Simulation summary

Q: What does DFT-PBEsol give for the In₂NP (112̄0) surface [P3m1] (film 9.5 angstroms in thickness)?
A: The VBM depth below vacuum is 5.06 eV.

Q: What does PBE+D3(BJ) give for the (110) surface of rock-salt NaCl [Fm-3m] (12.1 Å film)?
A: The VBM depth below vacuum is 6.29 eV.
When NaCl (Fm-3m) is measured, the ionisation energy is 8.54 eV (photoelectric threshold).

Task: estimate the rev-vdW-DF2 result for a sheet of WMoS3Te [Pm] (1 layer) (remark: doubtful).
Answer: VBM depth below vacuum 6.14 eV

Task: estimate the DFT-PBEsol result for the (110) surface of SnS2 [I-42d] (8.1 Å film).
Answer: VBM depth below vacuum 6.50 eV
When SnS2 (P-3m1) is measured, the ionisation energy is 6.44 eV (single crystal, 300 K, slight surface contamination, possible band bending, XPS).

Task: estimate the revPBE+D3(BJ) result for an ultrathin sheet of ordered GaTe₀.₅Se₀.₅ [R3m] (2 ML) (remark: doubtful).
Answer: VBM depth below vacuum 4.70 eV

Q: What does DFT-PBEsol give for the alpha-CsF₂H (100) surface (film 9.2 angstroms in thickness)?
A: The VBM depth below vacuum is 7.46 eV.

Task: estimate the HSE06@PBE result for an ultrathin sheet of BiSbSeTe₂ [C2/m] (number of layers: 1).
Answer: VBM depth below vacuum 5.31 eV

Task: estimate the r2SCAN+D4 result for a sheet of AlOCl [Pmmn] (1 layer).
Answer: VBM depth below vacuum 8.22 eV